Crystal; Symmetry; observed; Theory; Result
Be4UN4; #87; -; r²SCAN; total magnetic moment per atom 0.00 Bohr magnetons per atom
NdScO3; Cmcm; NdScO3 (perovskite, Pnma): density 6.122 g/cm³ (from unit-cell volume); r²SCAN; theoretical density 6.19 g/cm³